Calculated properties

SiSn (P6_3mc) by PBE → modulus of rigidity (Hill average) 37.21 GPa, modulus of elasticity (Hill average) 91.27 GPa, elastic stiffness coefficient c11 110.7 GPa, elastic stiffness coefficient c12 32.61 GPa, elastic stiffness coefficient c13 21.85 GPa, elastic stiffness coefficient c33 126.7 GPa
AlAsInP (Pmm2), at a pressure of 0.5 GPa by PET-OMat-S+D3(BJ) (machine-learned potential) → atomic volume 23.8 Å³/atom